formula, symmetry, method, remark, net magnetic moment [μB/atom]
hexagonal copper iron scandium oxide CuFeSc2O5, P-6m2, r2SCAN+U, the magnetic order is undecided, 0.19
monoclinic indium tin oxide In2SnO4, P21/c, r2SCAN+rVV10, -, 0.00